calcium ruthenium trioxide (CaRuO₃) (R3̄c, no. 167) by DFT (r2SCAN) -> L* (CIELAB colour) 54, redness (a*) -2, CIELAB b* (+ yellow, − blue) -7, CIE 1976 a,b chroma 7
CaScAu₂Ga₂ (P3̄m1, no. 164) by DFT (r2SCAN) -> L* (CIELAB colour) 76, redness (a*) -1, CIELAB b* (+ yellow, − blue) 6, CIE 1976 a,b chroma 6
Nb₅MoSb₂ (P4̄m2, no. 115) by DFT (r2SCAN) -> L* (CIELAB colour) 82, redness (a*) -2, CIELAB b* (+ yellow, − blue) 3, CIE 1976 a,b chroma 4
YCu₄Ag (F4̄3m, no. 216) by DFT (r2SCAN) -> L* (CIELAB colour) 82, redness (a*) -4, CIELAB b* (+ yellow, − blue) 7, CIE 1976 a,b chroma 8